PBE+D3(BJ) gives a neutral selenium vacancy defect (VSe) in NbMoS2Se2 (P-6m2) (24-atom cell) a mean outward shift of the defect site's first shell of neighbours of -0.045 Å and a largest shift of a host atom of 0.049 Å.

DFT-PBE gives a neutral nitrogen vacancy defect (VN) in molybdenum mononitride (MoN) (P63/mmc) (32-atom cell) a mean outward shift of the defect site's first shell of neighbours of -0.005 Å and a largest shift of a host atom of 0.061 Å.